ScMnFe (space group Cmcm) was studied in r2SCAN meta-GGA, where its maximum local magnetic moment equals 3.21 μB, its magnetic polarization J equals 0.40 T, its modulus of the electron spin polarization P(EF) equals 13 % and its FM stabilisation energy against the most favourable competing order equals -75 meV per magnetic atom.

orthorhombic Cs₃Mn₃InAsF₉ (space group C222, orthorhombic) was studied in r2SCAN meta-GGA, where its maximum local magnetic moment equals 4.27 μB, its magnetic polarization J equals 0.00 T and its FM stabilisation energy against the most favourable competing order equals -28 meV per magnetic atom.